Simulation summary

Calculations on a freestanding sheet of La₂GeBr₂ (+1.6% biaxial strain in its plane) with HSE06@PBE yield a calculated Eg (direct) of 1.030 eV.
Calculations on ZnO in #216 (-1.5% biaxial strain in the (111) plane, other dimensions held) with GW (G0W0@PBE) yield a calculated energy gap of 1.77 eV. In the lab, unstrained ZnO (zinc blende, F-43m) shows a band gap of 3.27 eV.
Calculations on a freestanding sheet of Hf₂V₂S₃Se₅ (on the lattice of Hf2Sn2S3Se5) with PBEsol yield a magnetic moment of 0.17 Bohr magnetons per atom.
With PBEsol, we obtain for RbAlO2 in Fd-3m (+1.6% biaxial strain in the (001) plane) a density ρ of 3.654 g/cm^3, an average nearest-neighbor distance ⟨dNN⟩ of 2.131 Å, a minimum first-shell coordination distance d_min of Rb of 3.284 Å, a longest Rb–X distance (X = first-shell neighbor) of 3.495 Å and an εzz (z normal to the (001) plane) of -2.248 %.
Calculations on Ba₃SrO₄ in #221 (+3% uniaxial strain along [001]) with optB88-vdW yield a calculated Eg (direct) of 2.132 eV.
Calculations on ScSr₂NbO₆ in #123 with PBEsol yield a Voigt–Reuss–Hill shear modulus of 90.05 GPa, an E_Hill of 227.8 GPa, a c11 of 343.4 GPa, a c12 of 80.77 GPa and a c13 of 75.88 GPa.
Calculations on Cd₃PbS₄ in #38 with HSE06 yield a calculated Eg (direct) of 2.382 eV.
Calculations on SnGeS₂ in #8 with PBEsol yield an E_form of -0.35 eV per atom.